Calculated properties

We ran r²SCAN on the Mn_Al–C_Ni pair with C off-center in cubic AlNi (Pm-3m, No. 221) (CsCl-type, 108-site supercell, r = 3.78 Å (lattice-site spacing 4.75 Å), sharing 1 host neighbour(s), C environment 1 Ni, 4 Al) and found that its Mn magnetic moment is 3.77 Bohr magnetons and its C magnetic moment is 0.01 Bohr magnetons.

We ran r²SCAN on an H atom (neighbours Zn at 1.65 Å (which has 3 O), Zn at 1.66 Å (3 O); nearest O at 2.94 and 2.99 Å) at an O vacancy holding one H (charge +1; as H on metal; the missing O was bonded to 1 In and 2 Zn; nearest metals Zn at 1.7 Å, Zn at 1.7 Å, Zn at 2.8 Å, In at 3.0 Å and In at 3.3 Å) in amorphous mixed oxide of indium, gallium and zinc in the atomic proportions 1:1:4 (remark: such values missed their lab check, which had only other elements; a learned potential made the glass; includes a lasting rearrangement of the glass) and found that its C_Q(²H) is -0.046 MHz and its η (EFG) is 0.88.

When a single Al adatom on Ir(111) under 3% of biaxial compression is calculated with transition-state theory on RPBE with r2SCAN+rVV10's prefactor (remark: not checked against measurements), the jump rate per path along the easiest diffusion direction at 25 °C is 1.1e+10 s⁻¹, the jump rate per path along the easiest diffusion direction at 100 °C is 3.5e+10 s⁻¹ and the jump rate per path along the easiest diffusion direction at 250 °C is 1.4e+11 s⁻¹.

When a C atom (in C3H9Si; bonded to 3 H and Si; one of 3 alike) of reacted SiMe3Cl (split into C3H9Si (on Si) and Cl (on Si)) on clean Si(111)(2×2), adatom–rest-atom model (areal coverage of 0.65 per square nanometer) is calculated with r2SCAN on r2SCAN+rVV10 geometries (remark: the real surface's full reconstruction is left out; other products may be lower), the ground-state q_Bader(C) is -0.74 e, the Bader charge of C with the core hole (hole charge included) is -1.43 e, the Bader electrons gained by the adsorbate upon core-hole creation (overestimates the charge transfer) is 0.48 and the CLS_max − CLS_min for C 1s over like atoms (initial state) is 0.06 eV.

When Ti-site Sn in amorphous Ti38B25N37 (avg. over sites) is calculated with r²SCAN (remark: not checked against measurements; a learned potential made the glass), the E_sub (vs. bulk Sn and bulk Ti) is 4.77 eV.

We ran rev-vdW-DF2 on bond scission in MoP(PF3)2* to give MoP(PF3)* and PF3* on a β-Mo2N(001) slab terminated by Mo and N atoms (remark: the barrier may be too low, as DFT didn't follow the whole path) and found that its breaking Mo-P bond distance at the TS is 3.45 Å, its transition-state imaginary-mode wavenumber with immobile slab atoms, sign dropped is 40 cm⁻¹, its net charge on the adsorbate at the saddle point (Bader partitioning) is -0.98 e and its ΔZPE‡ (forward) is -0.04 eV.

We ran rev-vdW-DF2 on r2SCAN+rVV10 geometries on the reaction W-O + HCl → W-Cl + H-O of one molecule with one W-O bond in vitreous WO3 (lowest value found among bonds of this type) (remark: barely checked against measurements; a learned potential made the glass; its cells are open ones, with large voids; probably about 0.2 eV too low, to judge by coupled cluster on molecules; the search is unsure in glasses with a metal; the molecule may have easier ways to react; the attacked bond doesn't fully break) and found that its barrier height ΔE‡ relative to the infinitely separated molecule and glass is -0.11 eV.

We ran ωB97M-V/C-PCM//B3LYP-D4 on the aqueous cleavage of the Si-Si bond of SiH(OH)-Si on an edge of a ten-atom cage cut from silicon and capped with H, as on a (100) face (a cluster model of silicon) by acid hydrolysis with H3O⁺ (3 further explicit waters, etchant at 1 mol/L, direct path with no adduct) (remark: this method missed its lab check; probably too high, as the hydronium must stay beside the bond) and found that its largest free energy barrier at 25 °C measured from the reactants or any preceding minimum is 156.5 kJ mol⁻¹ and its log10 of the Eyring rate constant per bond (s⁻¹) at 25 °C and 1 M etchant is -14.6.

We ran CCSD(T)//ωB97X-D3(BJ) on the gas-phase dissociative electron attachment e⁻ + Te(tBu)Cl → Te(tBu)⁻ + Cl (remark: not checked against measurements) and found that its thermodynamic threshold (T = 0 K) is 0.86 eV.

When Ti-site Li in amorphous Ti47N33O20 (avg. over sites) is calculated with RPBE on r2SCAN geometries (remark: not checked against measurements; a learned potential made the glass), the E_sub (vs. bulk Li and bulk Ti) is 0.88 eV.

When CHCHCHC(ads) → CCHCHC(ads) + H(ads) on tetragonal MoSi2(110) (Mo/Si termination) is calculated with optB88-vdW//rev-vdW-DF2 (remark: not checked against measurements), the reaction energy for separately adsorbed reactants and products is 0.05 eV.

When the reaction Si2Cl6* → 2 SiCl3* on Ni/Si-terminated NiSi(111) precovered with 0.6 iPr-dad per nm² (1.54 nm² cell, iPr-dad: 1,4-diisopropyl-1,4-diazabutadiene) is calculated with harmonic transition-state theory on RPBE//rev-vdW-DF2 (remark: only an estimate, as no saddle converged; may be too fast, as any rise to the separated fragments isn't counted), the common logarithm of the reaction probability per surface collision from the gas phase at 300 °C, layer blocking not included is -17.7.

When inward diffusion of F at the Co/Si-terminated CoSi(100) surface (the most weakly bound atom of an adsorbed layer of 5.1 F atoms/nm² (4 per cell), with the others left on the surface, from its most stable site on the surface to that up to 2.15 Å deep) is calculated with RPBE + harmonic transition-state theory on rescaled rev-vdW-DF2 geometries and vibrations (remark: not checked against measurements; the saddle leads to a state with another adatom moved), the base-10 logarithm of the rate constant in s⁻¹ at 200 °C is -40.2, the base-10 logarithm of the rate constant in s⁻¹ at 300 °C is -31.1 and the base-10 logarithm of the rate constant in s⁻¹ at 400 °C is -24.7.

When interstitial Ti in cubic BAs (F-43m) (charge +1, 3 unpaired electrons, no free-carrier scattering, 1e20 defects/cm³) is calculated with r2SCAN + T-matrix and Boltzmann transport (remark: this method missed its lab check on dopants that give free carriers; leaves out scattering by the defect's spin or reorientation), the lattice thermal conductivity κ_L at 300 K for a boundary mean free path of 20 nm is 15.2 W/m-K, the lattice thermal conductivity κ_L at 300 K for a boundary mean free path of 100 nm is 33.7 W/m-K and the lattice thermal conductivity κ_L at 300 K for a boundary mean free path of 1000 nm is 64.8 W/m-K.

We ran r²SCAN on heavily doped GaSb (F-43m) with 3.12% substitution of Ga by Sn ([Sn] = 5.5×10²⁰ cm⁻³) (periodic impurity array (q = 0), undoped r2SCAN+rVV10 latt. params., w/o SOC) (remark: not checked against measurements; the sampled k-points may miss some valleys) and found that its Fermi energy above the conduction band edge for jellium doping of the pure host to the same electron density is 0.539 eV.

When an O atom (bonded to 2 Hf at 1.95 to 1.99 Å and 1 W at 2.15 Å; 2.0 Å from the defect's centre; 2.2 Å into the monoclinic HfO2(010) from the electrode's outer plane) at an O vacancy (3.9 Å into the monoclinic HfO2(010) from the electrode's outer plane) in a stack of monoclinic HfO2(010) between W(110) electrodes with 5.6 more O per nm² is calculated with PBEsol ΔSCF on r2SCAN geometries (remark: atoms' shifts narrowly missed their lab check; one small model of the interface; includes a wider rearrangement of the stack; the shift's zero is unsure by a few tenths of an eV), the O 1s BE shift (zero at the mean line of defect-free monoclinic HfO2(010), 3–5.5 Å from the metal) is -0.20 eV, the O 1s core-level shift in the initial-state approximation, referenced to the average over sites 3–5.5 Å from the metal in defect-free m-HfO2(010) is 0.18 eV and the final-state contribution to the O 1s core-level shift relative to the average line 3 to 5.5 Å from the metal in defect-free monoclinic HfO2(010) is -0.38 eV.

When Li on Ga's site next to interstitial H in β-Ga2O3 (C2/m) (charge +1, spin 1, on the Ga site with 4 O at a mean 1.84 Å, about Cs symmetry, nucleus: Ga with 4 O at 1.83 to 1.86 Å, 3.26 Å from the atom with the most spin, mean of 2 alike) is calculated with PBEsol on HSE06 geometries, the e²qQ/h for ⁶⁹Ga is 17.6 MHz and the atomic spin population (Voronoi partitioning) is -0.001 electrons.

We ran transition-state theory on HSE06-D3(BJ)//r2SCAN+rVV10 on the etch step (*Ge)3GeBr + H(g) → (*Ge)2GeHBr + *Ge• (H• breaking the Ge-Ge back bond) on Ge(111) surface with each topmost Ge atom bonded to one Br atom (1.25 nm² supercell) (remark: this method missed its lab check on barriers; a lower path may exist; for an etchant aimed at that atom, though a free one may go elsewhere; semilocal DFT tends to lower or remove radicals' barriers; the saddle may be that of another motion) and found that its log10(r/s⁻¹) for barrier crossing per vacant site from the gas at 1 Torr and 25 °C is 0.5, its log10(r/s⁻¹) for barrier crossing per vacant site from the gas at 1 Torr and 250 °C is 2.6 and its log10(r/s⁻¹) for barrier crossing per vacant site from the gas at 1 Torr and 600 °C is 3.7.

We ran HSE on Cl on C's site next to P on Si's site in 4H-SiC (P63mc) (in its lowest form at each charge) (remark: a charge isn't stable at this strain; not checked against measurements) and found that its E_form(ε_biax = +2%) − E_form(ε_biax = 0), (001) plane, q = +1, E_F = E_V is -393 meV.

When HCOOH on hydroxylated monoclinic HfO2(001) with 7.6 bridging OH per nm² (molecularly adsorbed at 0.95 per nm²) is calculated with RPBE-D3//r2SCAN+rVV10 (remark: not checked against measurements; at best metastable, as a reacted form is lower in r2SCAN+rVV10), the adsorbate binding energy E_b (more negative = stronger binding) is -0.93 eV.

We ran optB86b-vdW on r2SCAN geometries on La incorporated on the Al sublattice (La_Al) in cubic Al2Au (Fm-3m, No. 225) (remark: not checked against measurements) and found that its solution energy of La relative to bulk La and bulk Al is 1.70 eV.

We ran r²SCAN on Au on Si's site in zinc-blende SiGe (F-43m) (an ordered alloy, net spin 1 μB at charge 0 and 0 μB at charge -1) (remark: the spin is unsure; such barriers missed their lab check, and real ones can be far lower) and found that its activation barrier for capture of an electron at charge 0, Marcus model is 0.52 eV.

When the reaction Ru(acac)2(CO)2(g) + 25/3 O3(g) → Ru(s) + 12 CO2(g) + 7 H2O(g) (acac: acetylacetonate) is calculated with CCSD(T) with measured sublimation enthalpies, the heat of reaction at 298 K (ΔH) is -67.87 eV.

We ran binary-encounter-Bethe (BEB) theory on G0W0 levels//ωB97X-D3(BJ) on gaseous AlCl2(NMe2) (name: dichloro(dimethylamido)aluminium) (remark: not checked against measurements) and found that its electron collisional ionisation rate coefficient in a Maxwellian plasma with kT_e = 2 eV is 3.7e-16 m³/s, its electron collisional ionisation rate coefficient in a Maxwellian plasma with kT_e = 3 eV is 3.2e-15 m³/s, its electron collisional ionisation rate coefficient in a Maxwellian plasma with kT_e = 5 eV is 2.3e-14 m³/s and its electron collisional ionisation rate coefficient in a Maxwellian plasma with kT_e = 10 eV is 1.2e-13 m³/s.

When trigonal S2Sn (P-3m1, No. 164) (1T, (0001)[-1100] shear, other stresses relaxed) is calculated with r2SCAN+rVV10 (remark: the indices depend on the axes' setting, which may be turned 180° about c from the usual one), the ρv² of the slowest elastic wave under 10.5% shear strain is -0.4 GPa.

When an extra Ir atom in amorphous Ta2O5 (charge -1, Fermi level at mid-gap, mean over cells' lowest sites) is calculated with HSE06 on r2SCAN geometries (remark: not checked against measurements; a learned potential made the glass), the solution energy relative to an isolated Ir atom is -2.26 eV.

We ran harmonic transition-state theory on rev-vdW-DF2 on the reaction H2* → 2 H* on Ru/Si-terminated CsCl-type RuSi(110) precovered with 8.2 Cl per nm² (0.97 nm² surface supercell) (remark: this method missed its lab check on clean surfaces' barriers; the layer has a lower arrangement that the search missed; the surface itself rearranges; the search may have missed a lower arrangement of the layer) and found that its common logarithm of the reaction probability per surface collision from the gas phase at 300 °C, layer blocking not included is -7.0.

When an O atom (bonded to 2 In and 2 Zn at 2.00 to 2.23 Å) in indium zinc oxide (amorphous, 2 In per 1 Zn) (defect-free, melt-quenched sample 3) is calculated with r2SCAN with semicore states (remark: such values missed their lab check; a learned potential made the glass; the sign means little, as η is near 1), the ¹⁷O C_Q is -1.29 MHz.

We ran r2SCAN+rVV10 on isolated Ta(ads) on biaxially strained Ti(0001) (ε = −1.5%, compressive) (remark: not checked against measurements; functionals disagree on its spin) and found that its E_a for hopping along the fast-diffusion direction is 0.022 eV.

When the [TiF2(OH)3(H2O)]⁻/[TiF2(OH)3(H2O)]²⁻ redox couple in water is calculated with ωB97M-V/C-PCM//B3LYP-D4 with no outer waters and a literature proton hydration energy (remark: the same calculation in ωB97M-V/SMD missed its lab check), the standard potential E° vs. SHE is -1.63 V.

We ran PBEsol ΔSCF on r2SCAN+rVV10 geometries on a surface O atom (bonded to Ti, and to Si of the adsorbate; accepting an H bond from O; 0.1 Å above the adsorbate-free surface's top heavy atom) beside the adsorbed product of the step O-H* + SiH2(NEt2)2 → O-SiH2(NEt2)* + HNEt2 on hydroxylated anatase TiO2(001), with 4.7 terminal OH per nm² (coverage 0.78 per nm²) (remark: its lab check passed, but had no case like this; the real surface's full reconstruction is left out; the product may have lower forms) and found that its O 1s core-level binding energy (CLBE, from the surface's pre-adsorption vacuum level, aligned to one measured peak) is 536.33 eV and its XPS chemical shift of O 1s from the substrate component is 0.64 eV.

When an O atom (bonded to 2 Ga and 1 Zn; 2.47 Å from the defect) at interstitial H (charge -1; as a hydroxyl; nearest metals Zn at 2.2 Å, Ga at 2.5 Å, Zn at 2.5 Å, Zn at 2.7 Å and Ga at 3.0 Å) in gallium zinc oxide (amorphous, 1 Ga per 1 Zn) is calculated with LAK on r2SCAN geometries (remark: such values missed their lab check; a learned potential made the glass; metals trap two of the electrons; the sign means little, as η is near 1), the ¹⁷O C_Q is 4.15 MHz.